{"compound": "Ba3FeTa2O9", "space_group": "P-3m1", "system": "neutral Fe-on-Ta antisite, 30-atom cell, from the pure elements", "method": "r2SCAN+rVV10", "remark": "doubtful: it includes the strain energy of another functional's geometry", "E_form [eV]": 4.79}
{"compound": "rocksalt neptunium nitride(001) slab", "system": "4.8 Å film", "method": "PBEsol", "γ_surf [J m⁻²]": 1.50}
{"compound": "tetragonal HgRb₂SnTe₄", "space_group": "#121", "system": "Ca incorporated on the Rb sublattice (Ca_Rb), 1 in 8", "method": "r2SCAN", "remark": "doubtful: it includes the strain energy of another functional's geometry", "energy of substitution [eV]": -0.05}
{"compound": "rhombohedral Pt₃Ru₂(101̄1) slab", "space_group": "#166", "system": "7.0 Å film", "method": "MACE-MPA-0 (machine-learned potential)", "γ_surf [J m⁻²]": 2.27}
{"compound": "tetragonal AlFe₂Ga₈In", "space_group": "#87", "method": "r2SCAN", "ΔH_f [eV per atom]": 0.01}
{"compound": "tetragonal GaPd₂Y₂(100) slab", "space_group": "#127", "system": "11.2 Å film", "method": "PET-OMAD-S (machine-learned potential)", "γ_surf [J m⁻²]": 1.30}
{"compound": "monoclinic Co₅Ir₃Ti₄", "space_group": "#6", "method": "PBEsol", "remark": "doubtful: the cell and its end members may not have kept one structure", "enthalpy of mixing ΔH_mix from the Pnma end members TiIr₂ and TiCo₂ [meV atom⁻¹]": -2.202}
{"compound": "Ga2GeTe", "space_group": "I-42d", "method": "HSE06", "a-axis length [angstrom]": 5.979, "c-axis length [angstrom]": 11.98, "ρ [g cm⁻³]": 5.269, "avg. NN distance r_NN [angstrom]": 2.524, "separation of the closest pair of atoms [angstrom]": 2.450}